With r2SCAN+D3(BJ)+SOC, we obtain for Ir substituting for Sn in 1T-tin diselenide (1 of 9 replaced) (remark: doubtful: it includes the strain energy of another functional's geometry) a ΔE_sub of 0.2 eV. Calculations on the Pd2Au2Al(1 0 1) surface (I4/mmm) (film 8.6 angstroms in thickness) with HISS yield an electron work function of 4.5 eV. With HSE06, we obtain for the (110) surface of HfCrRuAl (F-43m) (19.8 Å film) (remark: doubtful) a calculated Eg of 0.0 eV. Calculations on CrPd3Au (C2/c) with r2SCAN (remark: not the ground state) yield a separation of the closest pair of atoms of 2.750 Å. With LDA, we obtain for ordered Cd0.2Zn0.8Se0.3S0.5Te0.2 (C2) (remark: doubtful: it includes the strain energy of another functional's geometry) a formation energy from the elements of -0.6 eV/atom. With r2SCAN+rVV10, we obtain for the (100) surface of Sc4Ru3Co (I4/mmm) (4.4 Å film) a calculated Eg of 0.0 eV. Calculations on As substituting for Zn in LiNbO3-type zinc metagermanate (1 of 8 replaced) with HSE06 yield a calculated widest band gap in the vicinity of the Fermi level of 2.069 eV and a calculated ε(lowest unoccupied) − ε(highest occupied) of 0.000 eV. With r2SCAN, we obtain for the CaPtAs(11-20) surface (P-6m2) (film 8.4 angstroms in thickness) a specific surface energy of 1.0 J m⁻². With r2SCAN, we obtain for a neutral vacant Al site (5-fold site) in La2CuGa4Al3 (P-4m2) (supercell size: 30 atoms, reference: pure elements) an E_form of 0.3 eV. With HSE06, we obtain for ordered In0.2Ga0.8As0.8Sb0.2 (Imm2) a cell parameter a of 4.143 Å, a b of 4.144 Å, a unit cell dimension c of 29.32 Å, a crystallographic density Dx of 5.378 g/cm³, a mean nearest-neighbour distance of 2.513 Å and a separation of the closest pair of atoms of 2.484 Å. Calculations on MgScCu4 (F-43m) with PET-MAD-S 1.6 (machine-learned potential) yield a compression modulus of 92 GPa. With HSE06, we obtain for CaZn2GaAl (Imm2) (remark: doubtful: it includes the strain energy of another functional's geometry) a formation energy from the elements of -0.3 eV/atom. With r2SCAN, we obtain for La3Al2I2 (P-1) a D(E) averaged from about 0.4 eV below to about 0.4 eV above EF of 0.603 states/eV per atom. Calculations on a sheet of Te2As2S (R-3m) (3 monolayers) with LDA yield a hole eff. mass (directional harmonic avg.) of 1.147 mₑ. With r2SCAN+SOC, we obtain for neutral Nb on the Ta site in TiTa2NbC4 (P4/mmm) (32-atom supercell) a D(E) averaged from about 0.4 eV below to about 0.4 eV above EF of 0.310 states/eV per atom. Calculations on a (010) film of MoRuNi (around 8 Å in thickness, indices relative to the ordered structure's axes, outermost Ni exchanged for Co) with r2SCAN (remark: doubtful) yield an electron work function of 4.8 eV.